DFT results

compound & symmetry & system & method & remark & result \\
\hline
tetragonal BaTiO$_{3}$ & - & O-site N (N$_\text{O}$), 2c Wyckoff site, 2 Ti neighbors, mean distance 1.99 Å & DFT-r2SCAN & the perfect host is probably unstable at 0 K; this charge state isn't settled & nitrogen Bader net charge at a total defect charge of +3 -0.23 e \\
hydrogenated amorphous silicon carbonitride (a-SiCN:H, 21 at.% H, Si$_{46}$N$_{32}$C$_{26}$H$_{28}$ cell) & - & one N2 molecule, energetically preferred site in one glass model, centered 1.79 Å from the nearest atom of the unperturbed network, closest approach N–H at 2.41 Å, guest at rest & r2SCAN+rVV10 & the glass is a bond-switching model; bonds of the glass change; for the intact gas, which may also react with the glass; counted from a lower form of the glass & maximum guest harmonic frequency in the frozen-host approximation 2470 1/cm; guest harm. vib. freq. (2nd highest, glass fixed) 130 1/cm; 3rd highest harmonic vibrational wavenumber of the guest in the rigid glass 110 1/cm; 4th highest harmonic eigenfrequency of the guest with the glass immobilised 90 1/cm; 5th highest harmonic eigenfrequency of the guest with the glass immobilised 70 1/cm \\
bare W(110) versus amorphous Si$_{3}$N$_{4}$ with surface densities of 4.3 nm⁻² NH$_{2}$ and 4.3 nm⁻² NH & - & initial uptake of MoCl5 after the inhibitor bis(dimethylamino)dimethylsilane (100 Pa; a layer with a one-molecule gap in each cell wherever it stays), under 10 Pa of precursor & transition-state theory on rev-vdW-DF2//r2SCAN+rVV10 (no better than guessing on published processes) & this method missed its lab check on sticking probabilities; first steps on ideal surfaces, not a film's selectivity; one patch of a glass that a learned potential made; the slab has a lower form; this approach missed its lab check on selectivity; uptake on Si3N4 may be too high; uptake on W(110) may be too high & decadic logarithm of the uptake rate ratio r(W(110))/r(Si$_{3}$N$_{4}$) at 250 °C 0.0; decadic logarithm of the uptake rate ratio r(W(110))/r(Si$_{3}$N$_{4}$) at 400 °C 0.5 \\
the reaction SiHF* → SiF* + H* on Si-terminated tetragonal MoSi2(112) & - & - & rev-vdW-DF2 & not checked against measurements; the surface itself rearranges & reaction energy with each species adsorbed separately -0.11 eV \\
w-AlN & - & Al-site Pb (Pb$_\text{Al}$), defects of charge -1 at 1×10²⁰ cm⁻³, no scattering by free electrons or holes, mean over crystal directions & r2SCAN + T-matrix and Boltzmann transport & this method missed its lab check on dopants that give free carriers; the defect's scattering is probably a little low & lattice thermal conductivity (T = 300 K, boundary mean free path Λ$_{b}$ = 20 nm) 26.8 W/(m·K); lattice thermal conductivity (T = 300 K, boundary mean free path Λ$_{b}$ = 100 nm) 51.2 W/(m·K); lattice thermal conductivity (T = 300 K, boundary mean free path Λ$_{b}$ = 1000 nm) 70.4 W/(m·K) \\
O-covered diamond(100) at 15.8 O atoms/nm², starting from the clean (2×1) symmetric-dimer surface & - & removal of one surface atom as CO(g), surface area of 1.01 nm² per cell & RPBE//r2SCAN+rVV10 & not checked against measurements; a rebuilt layer, which a real surface needn't reach; an upper bound; r2SCAN+rVV10's magnetism here may be an artefact & energy of removal at the most favourable site found, using surface ligands where any are needed 1.76 eV \\
α-cristobalite SiO$_{2}$(101) with a single-silanol density of 4.9 nm⁻² & - & band of the Si-O stretch of OH bonded to Si (mixed with the motion of the slab's own bonds; the higher in wavenumber of 2 such; one mode per cell) at the reacting site after the step O-H* + SiMe2(NMe2)2 → O-SiMe(NMe2)2* + CH4, in-plane cell area of 1.6 nm² & r2SCAN+rVV10 & not checked against measurements; the product may have lower forms & out-of-plane IR intensity per cell 78 km/mol \\
low-density amorphous InGaZnO$_{4}$ (4.75 g/cm³) & - & Ga atom (neighbours O at 1.87, 1.87 and 1.90 Å; H at 1.58 Å; nearest metal Ga at 2.81 Å; 1.58 Å from the defect) at an O vacancy holding one H (charge -1; as H on metal; the missing O was bonded to 1 Ga and 2 Zn; nearest metals Ga at 1.8 Å, Zn at 2.3 Å, Zn at 2.7 Å, In at 3.1 Å and Ga at 3.8 Å) & HSE06 ΔSCF on r2SCAN geometries & not checked against measurements; a learned potential made the glass; metals trap two of the electrons, and in HSE06 such forms are almost never as stable as charge +1; without the cell's charged background, about 0.2 eV higher per unit of positive charge & ΔBE(Ga 2p) relative to the Ga mean in the defect-free film 0.65 eV \\
a free-standing (110) film of 8 cation layers cut from monoclinic (P21/c) ZrO2 & - & with 1 × (O added as a peroxide) on each face per 39 Å² cell & one-shot HSE06 on r2SCAN+rVV10 orbitals and geometries & not checked against measurements; the k-mesh can miss a band edge & ionisation energy (mean of both faces) 7.12 eV; E$_{ea}$ averaged over the two sides 1.98 eV; theoretical energy band gap (counting any surface states) 5.14 eV \\
gaseous CBr⁻ & - & triplet, anion of: bromomethylidyne radical & r2SCAN-D4//ωB97X-D3(BJ) & the singlet is spin-contaminated, so the true gap is probably about twice this & S–T gap E$_{singlet}$ − E$_{triplet}$ (without ZPVE) 0.34 eV \\
ferroelectric orthorhombic HfO$_{2}$ & - & O vacancy defect (Vac$_\text{O}$), charge -1, spin 1/2, on the O site with 4 Hf at a mean 2.18 Å, about C1 symmetry, nucleus: Hf with 7 O at 2.03 to 2.26 Å, 5.86 Å from the atom with the most spin & DD-PBE0 on HSE06 geometries & the electron may be partly the host's own & site spin magnetisation (Voronoi-cell integration) 0.004 electrons \\
alpha-Al2O3 & R-3c & Fe on Al's site, net spin 4 μB at charge +1 and 5 μB at charge 0, in a metastable form at charge +1 & HSE06 + one-dimensional multiphonon theory & the carrier changes its orbital on the way; from an extrapolated curve; other routes probably dominate; such values missed their lab check badly, and real capture can be far faster & direct MPE hole capture cross section at 300 K (initial charge 0) 9.8e-19 cm²; direct MPE hole capture cross section at 150 K (initial charge 0) 1.5e-18 cm²; direct MPE hole capture cross section at 450 K (initial charge 0) 7.3e-19 cm²; C$_{p}$ (300 K, direct multiphonon capture, defect charge q = 0 before capture) 7.8e-12 cm³/s; E$_{a}$ of the hole-capture cross-section σ$_{p}$(T) around 300 K (initial charge state q = 0) -0.02 eV \\